AgSn₂Bi (P2₁/m); DFT-PBEsol; shortest interatomic distance: 2.926 Å
VNiGa(11-20) slab (P-6m2), 6.1 Å slab; DFT-r2SCAN; average DOS within approximately ±0.2 eV of the Fermi level: 1.235 states/eV per atom